First-principles data

[r2SCAN] P substituting for W at the (114)[1-10] symmetric tilt grain boundary in C11b WSi2, substituting on the most compressed W site, one solute atom per 0.82 nm² (remark: not checked against measurements): segregation energy E_seg (zero: solute substituting in bulk WSi2, negative: bound) = -0.90 eV